4H-gold, started as P63/mmc
functional: AM05
remark: doubtful
Fermi-surface average of v_F: 13.07 10⁵ m/s
structural energy difference ΔE relative to the fcc phase: 1.25 meV per atom

Ni2AuIn (P4/mmm)
functional: GGA-PBEsol
remark: doubtful
Fermi-surface average of v_F: 3.784 10⁵ m/s

tetragonal Al1 Ta1 Zn2 (P4/mmm)
functional: DFT-LDA
remark: doubtful
Fermi-surface average of v_F: 7.072 10⁵ m/s

tetragonal zirconium monosulfide (ZrS) (P4/nmm), +1.6% biaxial strain in the (110) plane
functional: HSE12s
remark: doubtful
Fermi-surface average of v_F: 4.918 10⁵ m/s

Ba3Y (P4/mmm)
functional: r²SCAN
remark: doubtful
Fermi-surface average of v_F: 2.429 10⁵ m/s

tetragonal Hf1 Rh2 Zn1 (P4/mmm)
functional: GGA-PBEsol
Fermi-surface average of v_F: 5.372 10⁵ m/s

tetragonal Ru3 W1 (P4/mmm)
functional: r²SCAN+SOC
remark: doubtful
Fermi-surface average of v_F: 4.643 10⁵ m/s

tetragonal Al2 Nb1 Rh1 (P4/mmm)
functional: DFT-LDA
remark: doubtful
Fermi-surface average of v_F: 4.948 10⁵ m/s

tetragonal Ag1 Nb2 (I4/mmm)
functional: r²SCAN
remark: doubtful
Fermi-surface average of v_F: 5.376 10⁵ m/s

orthorhombic Cu2 Ni1 W1 (Pmmm)
functional: GGA-PBEsol
remark: doubtful
Fermi-surface average of v_F: 3.518 10⁵ m/s

tetragonal Ag1 Pd1 Y2 (P4/mmm)
functional: optPBE-vdW
remark: doubtful
Fermi-surface average of v_F: 4.575 10⁵ m/s

cubic Au1 Ga1 La1 Mg1 (F-43m)
functional: GGA-PBEsol
Fermi-surface average of v_F: 6.609 10⁵ m/s
modulus of rigidity (Hill average): 20.43 GPa
Hill Young's modulus E_H: 55.93 GPa
c11: 96.18 GPa
c12: 58.82 GPa
c44: 21.68 GPa